| Compound | Method | Remark | Dimerisation energy (per dimer, negative if bound) [eV] |
|---|---|---|---|
| gaseous InBr3 | rev-vdW-DF2//r2SCAN+rVV10 | only r2SCAN+rVV10 has a lab check's verdict | -1.05 |
| gaseous AlF(NMe2)2 | rev-vdW-DF2//r2SCAN+rVV10 | only r2SCAN+rVV10 has a lab check's verdict | -2.45 |